DFT results

r2SCAN gives V at the coincidence interface of Ru(0001) with β-Si3N4(0001) (most stable site, one solute atom per 1.58 nm², matched at 25:3 surface cells, rotated by 30°, Si3N4 strained by 2.6% and 2.6%) (remark: an idealized interface, with no sites tried inside the Si3N4) a shortest V-N distance from the solute of 1.99 Å, a shortest V-Ru distance from the solute of 2.55 Å, a Bader charge of the V solute of 1.28 e, a Hirshfeld magnetic moment of the V solute of 0.00 μB and a Voronoi volume of the V solute of 14.2 Å³.